formula  case  functional  remark  VBM energy with the top-side vacuum level set to zero [eV]  E<sub>CBM</sub> − E<sub>vac</sub> (top side) [eV]
a bilayer of GaSe-type Ga2SeTe (Te-Ga-Ga-Se from the bottom) on GaSe-type Ga2SeTe (Se-Ga-Ga-Te from the bottom) in AbbA BaaB stacking  sites lettered from the bottom, anions in capitals  LDA  not checked against measurements  -5.453  -4.444